Task: estimate the PET-MAD-S 1.6 (machine-learned potential) result for Bi2CuTi4 in I4/mcm, No. 140.
Answer: volume 20 Å³/atom